Computed values

Formula & Space group & Functional & net magnetization [Bohr magnetons per atom] \\
\hline
VAsO$_4$ & Cmmm & r2SCAN+U & 0.0 \\
Mn6PdAu2 & Immm & r2SCAN & 0.0 \\
Cu$_5$Fe$_3$S$_6$Cl$_2$ & I$\bar{4}$3m & r2SCAN & 0.0 \\
KNiMnF$_6$ & Imma & r2SCAN+U & 0.0 \\
ReAlSi & I4mm & PBE & 0.0 \\
NaSnC$_8$ & P$\bar{3}$m1 & r2SCAN+rVV10 & 0.0 \\
Fe4HgBi12 & Im-3 & PBE & 0.0 \\
cesium germanium chloride & P6$_3$mc & HSEsol & 0.0 \\
calcium hexafluorozirconate & Cmme & r2SCAN & 0.0 \\
monoclinic Bi$_3$IrRh$_2$Zr$_3$ & Cc & r2SCAN+D4 & 0.0 \\
V$_3$TeBr$_7$ & P3m1 & r2SCAN+rVV10 & 0.5 \\
HfTaReOs & Pnma & PBE & 0.0 \\
MgOsSi & P4/nmm & PBE & 0.0 \\
silicon nitride imide & Cmc2$_1$ & HSE06 & 0.0 \\
KTl$_5$S$_3$ & P31m & r2SCAN+rVV10 & 0.0 \\
MnRhO$_3$ & R$\bar{3}$ & r2SCAN+rVV10 & 0.8 \\